Be_{Al} (site 1 of 3) in ordered In0.125Ga0.5Al0.375As (Pm, no. 6) (1 in every 6 substituted) was studied in r2SCAN, where its cell length a equals 6.998 Å, its lattice constant b equals 3.999 Å, its lattice parameter c equals 13.39 Å, its mean dopant-site bond length (CN = 4) equals 2.290 Å and its per-atom volume change ΔV/V0 equals -1.752 %. Ag_{Cu} in Rh3Cu (I4/mmm, no. 139) (1 in every 8 substituted) was studied in r2SCAN, where its cell length a equals 3.760 Å, its lattice parameter c equals 7.581 Å, its mean dopant-site bond length (CN = 12) equals 2.709 Å and its per-atom volume change ΔV/V0 equals 1.197 %.